DFT results

| Crystal | Space group | Functional | Remark | Highest optical phonon frequency at Γ [1/cm] |
|---|---|---|---|---|
| MgYAu2Hg2 | P-3m1 | PET-OMAD-S (machine-learned potential) | without LO-TO splitting | 239 |
| CaMgSi | P4/nmm | DFT (LDA) | without LO-TO splitting | 319 |
| ZnTiF6 | Fm-3m | SevenNet-0 (machine-learned potential) | without LO-TO splitting | 628 |
| CdSnN2 | I-42d | DFT-PBEsol | without LO-TO splitting | 651 |